{"formula": "ordered Ge0.75Si0.25", "sg": "R3m, No. 160", "xc": "DFT (r2SCAN)", "V/N [A^3/atom]": 22.2}
{"formula": "La3Au3As4", "sg": "I-43d, No. 220", "xc": "DFT (PBEsol)", "ΔHf [eV per atom]": -0.94}